First-principles data

crystal & symmetry & functional & remark & mean Fermi velocity ⟨vF⟩ [10⁵ m/s] \\
\hline
Al3Ir & P-6m2 & PBE & doubtful & 5.635 \\